DFT results

We ran PBE+D3(BJ) on Cl substituting for S (next to 1 Mo and 2 Ta) in Ta2WMoS8 (Pmm2) (12.5% Cl) and found that its N(E) within ~0.4 eV of E_F is 0.234 states/eV per atom.